Calculated properties

At the HSE06 on r2SCAN geometries level, an O vacancy holding one H (charge 0; as H on metal; the missing O was bonded to 3 Ga; nearest metals Ga at 1.8 Å, Ga at 2.3 Å, Ga at 2.8 Å, Ga at 3.1 Å and Ga at 3.6 Å) in amorphous Ga2O3 (remark: not checked against measurements; a learned potential made the glass; this form is never the stable one in HSE06) shows an RMS field spread σB of the whole In, Ga and H EPR hyperfine pattern about its center of gravity of 154.3 mT, a second-moment width √M2 of the full In, Ga and H ESR hyperfine envelope omitting the nucleus with the largest share of M2 of 9.8 mT and a spin participation number divided by the number of atoms in the cell (N ≈ 180) of 0.020.
According to r2SCAN, an O vacancy (charge +1; the missing O was bonded to 2 Ga and 1 Zn; nearest metals Ga at 1.9 Å, Zn at 2.2 Å, Ga at 2.7 Å, Ga at 3.1 Å and Ga at 3.3 Å) in non-crystalline Ga-Zn oxide of metal composition Ga:Zn = 2:1 (remark: not checked against measurements; a learned potential made the glass; this form is never the stable one in HSE06) has an RMS field spread σB of the whole In, Ga and H EPR hyperfine pattern about its center of gravity of 114.0 mT, a second-moment width √M2 of the full In, Ga and H ESR hyperfine envelope omitting the nucleus with the largest share of M2 of 2.9 mT and a spin participation number divided by the number of atoms in the cell (N ≈ 170) of 0.028.
According to LAK on r2SCAN geometries, an O vacancy holding one H (charge 0; as H on metal; the missing O was bonded to 1 In, 1 Ga and 2 Zn; nearest metals Ga at 2.0 Å, In at 2.1 Å, Zn at 2.1 Å, Ga at 2.9 Å and Zn at 3.3 Å) in a-InGaZnO4 model prepared by cooling at 3 K/ps (remark: not checked against measurements; a learned potential made the glass; this form is never the stable one in HSE06) has an RMS field spread σB of the whole In, Ga and H EPR hyperfine pattern about its center of gravity of 80.5 mT, a second-moment width √M2 of the full In, Ga and H ESR hyperfine envelope omitting the nucleus with the largest share of M2 of 51.3 mT and a spin participation number divided by the number of atoms in the cell (N ≈ 170) of 0.047.
According to r2SCAN, an O vacancy holding one H (charge 0; as H on metal; the missing O was bonded to 1 Ga and 2 Zn; nearest metals Ga at 1.7 Å, Zn at 2.0 Å, Zn at 2.1 Å, Ga at 2.9 Å and Zn at 3.3 Å) in non-crystalline Ga-Zn oxide of metal composition Ga:Zn = 1:1 (remark: not checked against measurements; a learned potential made the glass; it may ionize in a larger cell; this form is never the stable one in HSE06) has an RMS field spread σB of the whole In, Ga and H EPR hyperfine pattern about its center of gravity of 7.2 mT, a second-moment width √M2 of the full In, Ga and H ESR hyperfine envelope omitting the nucleus with the largest share of M2 of 5.6 mT and a spin participation number divided by the number of atoms in the cell (N ≈ 160) of 0.043.